First-principles data

tetragonal FeGa2S4 (P-42m, No. 111) / SCAN+rVV10 (remark: not the ground state) / net magnetic moment μ: 0.57 Bohr magnetons per atom
orthorhombic MgMnPt2 (Pmmm, No. 47), at 4.5 GPa / r²SCAN / net magnetic moment μ: 0.00 Bohr magnetons per atom